Calculated properties

Co₃NiAg₂Al₆ (I4mm, No. 107) was studied in HISS (remark: doubtful), where its energy of mixing from Co2AgAl3 and Ni2AgAl3 in the P4/mmm structure equals -113.9 meV/atom.
ordered Mg₀.₅Zn₀.₅Pb₃S₃Se (Imm2, No. 44) was studied in PBEsol, where its volume equals 24.2 Å³ per atom.
Within PBEsol, Sb substituting for Ge (site 1 of 4) in Ni6PtGe4 (P3m1) (1 in 12) is found to have a density of states within about 0.4 eV of the Fermi level of 0.501 states/eV per atom.
The (001) surface of KCuS (Pnma) (6.2 Å film) was studied in r2SCAN, where its surface energy equals 0.22 J/m².
The (110) surface of B19 WIr (Pmma) (3.5 Å film) was studied in r2SCAN, where its density of states within about 0.2 eV of the Fermi level equals 0.758 states/eV per atom.
The W_Nb defect in V₃TaNb₂C₆ (P1̄, No. 2) (site fraction 1/4) was studied in r2SCAN, where its substitution energy equals 1.49 eV.
The Ge_P defect in SnP₂O₆F₂ (P3̄, No. 147) (site fraction 1/6) was studied in LDA, where its net spin moment of the cell equals 1 μB and its largest spin moment on one atom equals 0.132 μB.
Within r2SCAN, the CaMg₂Zn₉ (100) surface (C2/m, No. 12) (4.2 Å thick) (remark: doubtful) is found to have a density of states within about 0.2 eV of the Fermi level of 0.447 states/eV per atom.
Within HSE06, the Ta₅Ru₆Ni (001) surface (Immm, No. 71) (12.8 Å thick) is found to have a work function of 4.79 eV.
The Te_Se defect (site 1 of 2) in Sc₅SbSe₄ (C2/m, No. 12) (site fraction 1/12) was studied in OFR2 (remark: doubtful: it includes the strain energy of another functional's geometry), where its substitution energy equals 0.98 eV.
Within r2SCAN, the Ti₃GaN (100) surface (P4/mbm, No. 127) (11.3 Å thick) is found to have a work function of 2.67 eV.
Within PBEsol, LiAg₃Lu₄Te₈ (P3̄m1, No. 164) is found to have an energy of formation of -0.92 eV per atom.
Within WC, the (110) surface of SrCaSn (F-43m) (16.3 Å film) is found to have an electron affinity of 2.82 eV.
Fe₂Ge (I4/mmm, No. 139) was studied in r2SCAN+rVV10, where its density of states within about 0.2 eV of the Fermi level equals 0.566 states/eV per atom, its mean Fermi velocity equals 4.877 10⁵ m/s, its spin polarisation near the Fermi level equals -49.47 % and its largest spin moment on one atom equals 2.748 μB.
The S_O defect (next to 4 La) in La₂Mo₂O₇ (I4₁/amd, No. 141) (site fraction 1/28) was studied in optB88-vdW, where its density of states within about 0.4 eV of the Fermi level equals 0.329 states/eV per atom, its spin polarisation near the Fermi level equals 86.50 %, its net spin moment of the cell equals 15.93 μB and its largest spin moment on one atom equals 1.671 μB.
Within r2SCAN, the Lu₂O₃ (0001) surface (R3̄c, No. 167) (4.9 Å thick) is found to have a calculated smallest direct gap of 2.561 eV. When bulk Lu2O3 (Ia-3) is measured, the band gap is 5.5 eV.
Ti3Ni3GeSi2 (P-62m) was studied in MACE-MPA-0 (machine-learned potential) (remark: without LO-TO splitting), where its top optical phonon equals 374 cm⁻¹.
Within HSE06, a (110) film of Hf2MnRh (about 9 Å thick, with Cu for the outermost Mn) is found to have a density of states within about 0.2 eV of the Fermi level of 0.359 states/eV per atom.
Within HSE06, the SrHOBr (010) surface (C2/m, No. 12) (10.6 Å thick) is found to have an electron affinity of 1.41 eV.
A neutral In vacancy in SrInGeH (P3m1) (36-atom cell, from the pure elements) was studied in PBEsol (remark: doubtful), where its defect formation energy equals 2.12 eV.
Sc₄ZrN₅ (Immm, No. 71) was studied in PBEsol, where its bulk modulus equals 225 GPa.
IrSn₄ (P4/nbm, No. 125) was studied in r2SCAN, where its energy of formation equals -0.13 eV per atom.
Within PBEsol, Mn₉Fe₃Co₂Ge₂ (Pm, No. 6) (remark: doubtful) is found to have a net moment of 1.22 μB per atom.
the TlCl (001) surface (Fm3̄m, No. 225) (9.5 Å thick) was studied in GW (G₀W₀@r2SCAN), where its calculated smallest direct gap equals 4.991 eV. Experiment gives bulk TlCl (Pm-3m) a smallest direct gap of 3.42 eV.
Within r2SCAN, the neutral Mg_Hf defect in Mg₃Hf₂TaN₆ (C2/m, No. 12) (simulation box of 36 atoms) is found to have a density of states within about 0.4 eV of the Fermi level of 0.091 states/eV per atom.
ScAlGe (C2/m, No. 12) was studied in PBEsol, where its bulk modulus equals 91 GPa.
Within r2SCAN+SOC, the Zn_Ta defect in rocksalt TaC (site fraction 1/27) is found to have a substitution energy of 3.36 eV.
Within PET-MAD-S 1.6 (machine-learned potential), Mg2Au4AgAl (R-3m) is found to have a bulk modulus of 99 GPa.
Within CAM-B3LYP, ordered Mg₀.₂₅Zn₀.₇₅InAsSe (R3m, No. 160) is found to have a calculated band gap of 3.48 eV.
The neutral V_At defect in AgAt (F4̄3m, No. 216) (At-rich environment, 32 atoms per supercell) was studied in PBEsol (remark: doubtful), where its defect formation energy equals 1.42 eV.
Within SevenNet-l3i5 (machine-learned potential), Mn₃FeAl₂B₄ (Cm, No. 8) is found to have a bulk modulus of 225 GPa.
Within PBEsol, Sc₄RuInGa₂ (R3̄m, No. 166) is found to have a density of states within about 0.4 eV of the Fermi level of 0.454 states/eV per atom.